| crystal | space group | method | remark | result | measured |
|---|---|---|---|---|---|
| Zr₃P (zirconium phosphide) | #63 | DFT (r2SCAN) | - | V/N 20.0 A^3/atom | - |
| B1 MgO (100)/hexagonal InN (112̄0) heterointerface | - | r²SCAN+rVV10 with HSE06 band edges | - | valence band step from InN to MgO -0.943 eV; conduction band step from InN to MgO 5.07 eV | the interface of MgO with InN: valence band offset 1.59 eV (in size, MgO(111) on InN, photoemission), conduction band offset 5.54 eV (in size, MgO(111) on InN, photoemission) |
| cubic SrF₂ (111)/orthorhombic MoO₃ (100) heterointerface | - | r²SCAN+rVV10 with HSE06 band edges | - | valence band step from MoO₃ to SrF₂ 0.115 eV; conduction band step from MoO₃ to SrF₂ 5.98 eV | - |
| MoTe₂/WTe₂ bilayer | - | r²SCAN+rVV10 with HSE06 band edges | - | conduction band step from WTe₂ to MoTe₂ -0.0909 eV | - |
| face-centered cubic Pt (111)/rhombohedral ZnPdF₆ (011̄2) junction | - | r²SCAN+rVV10 | this method failed a lab check: work of separation | separation work 0.800 J m-2 | - |
| Ir on SiGe(110) | - | DFT (r2SCAN) | - | γ_int -1.11 J m-2 | - |
| film of Pt on amorphous HfO₂ | - | DFT (r2SCAN) | a learned potential made the glass | work function of the metal surface exposed by separating the interface 5.38 eV; unrelaxed Wad 1.49 J m-2 | - |
| tetragonal SrTiN₂ (001)/B1 LiF (100) junction | - | r²SCAN+rVV10 | - | separation work 0.566 J m-2; shortest film–substrate distance 2.10 Å; dipole potential step across the interface -0.473 eV | - |
| Ir (001)/ZrO₂ (100) (polar orthorhombic hafnia type) stack | - | r²SCAN+rVV10 with HSE06 band edges | - | barrier height ΦBn 2.11 eV | - |
| W (100)/monolayer Bi₂Te₃ contact | - | r²SCAN+rVV10 with HSE06 band edges | the sheet didn't stay whole; this method failed a lab check: a barrier's change between two contacts, against spectra | barrier height ΦBp 1.36 eV | - |
| α-CaF₂ (111)/tetragonal TeO₂ (110) junction | - | r²SCAN+rVV10 | - | separation work 0.386 J m-2; shortest film–substrate distance 2.33 Å; dipole potential step across the interface 0.0915 eV | - |
| amorphous Ta0.7Si0.3O2.35 on GaN | - | r²SCAN with hybrid band edges | a learned potential made the glass | VBO (barrier for holes from GaN into Ta₀.₇Si₀.₃O₂.₃₅) 1.58 eV | - |
| tetragonal Sr₂TiO₄ (001)/B1 LiF (100) heterointerface | - | r²SCAN+rVV10 with HSE06 band edges | - | valence band step from LiF to Sr₂TiO₄ 3.60 eV; conduction band step from LiF to Sr₂TiO₄ -4.71 eV | - |
| 3C-Ag (111)/cubic Rb₂Te (111) junction | - | r²SCAN+rVV10 | this method failed a lab check: work of separation | separation work 0.412 J m-2 | - |
| Fm-3m SrF2(110) on Pnma LaInO3(100) | - | r²SCAN+rVV10 with HSE06 band edges | - | valence band step from LaInO₃ to SrF₂ -2.41 eV; conduction band step from LaInO₃ to SrF₂ 2.31 eV | - |
| Fm-3m LiF(100) on Pnnm CaCl2(010), fit 3 | - | r²SCAN+rVV10 with HSE06 band edges | - | valence band step from CaCl₂ to LiF -2.79 eV; conduction band step from CaCl₂ to LiF 2.01 eV | - |